[DFT-PBEsol] single Mo adatom on Cu(111) with Ru in a quarter of its top layer (remark: the same calculation in r2SCAN+rVV10 missed its lab check on metal adatoms; the added element's arrangement is assumed; one such structure, met by chance): adsorption energy from the free atom, once it has entered or rearranged the surface = -5.093 eV